compound & space group & theory & plasma frequency [eV] & Fermi-surface rms of the electron group velocity [×10⁶ m/s] & spin-summed density of states at the Fermi energy [per eV per atom] & electron-phonon coupling strength & λtr & λtr-weighted median phonon energy [meV] \\
\hline
TiW3 & P4/mmm & PBEsol+SOC & 6.8 & 0.57 & 0.87 & 0.41 & 0.40 & 19 \\